formula; space group; method; remark; formation enthalpy [eV atom⁻¹]; experimental value
Ge3Ti2V3; P63/mcm; PBE; doubtful: it includes the strain energy of another functional's geometry; -0.36; -
Li5NiO8Si2; C2; PBE+U; -; -2.51; -
NbSi2; Fm-3m; PBE+rVV10L; -; 0.35; NbSi2 (hexagonal, P6222): formation enthalpy = -138.1 kJ/mol (298 K)
BiCuO2; P4mm; SevenNet-l3i5 (machine-learned potential); -; -0.73; -
Pb2ScTaO6; P4/mmm; PBE; -; -2.34; -
Zn6SiGeO2; Imm2; LDA; doubtful: it includes the strain energy of another functional's geometry; -0.26; -
CdIn8Ni; C222; r2SCAN; doubtful: it includes the strain energy of another functional's geometry; -0.03; -
Bi2LiPZn4; P4/mmm; WC; -; 0.16; -